Calculated properties

YCsO2 [P63/mmc] by M08-SO → calculated Eg (direct) 5.141 eV